{"compound": "aqueous conversion of [Zr(NO3)(OH)3(H2O)2] (distorted octahedral, singlet, ligand bound by 1 O) to [Zr(NO3)(OH)3(H2O)] (octahedral, singlet, ligand bound by 2 O)", "system": "balanced by liquid water; ligand, in any protonation state: nitrate", "method": "PBE0-D3(BJ)/SMD//B3LYP-D4 with no outer waters", "remark": "not checked against measurements", "standard ΔG at 25 °C [kJ mol⁻¹]": 0.1}
{"compound": "amorphous In-Zn-O with In:Zn = 1:3", "system": "O atom (neighbours Zn at 1.94 Å (which has 5 O), In at 2.08 Å (5 O), In at 2.16 Å (6 O)), defect-free, quenched sample 2, 1 eV broadening, energy scale calibrated to ZnO's measured peak", "method": "r²SCAN with half a core hole", "remark": "such values missed their lab check; a learned potential made the glass", "O K-edge absorption onset at a cross section of 0.25 Mb [eV]": 531.32, "O K-edge XAS intensity-weighted average energy (IWAE, 528–548 eV) [eV]": 538.26, "O K-edge XAS peak position (1st of 3 peaks) [eV]": 533.1, "E_peak (O K-edge XAS, 2nd of 3 peaks) [eV]": 536.6, "O K-edge XAS peak energy E_peak (3rd of 3) [eV]": 545.3}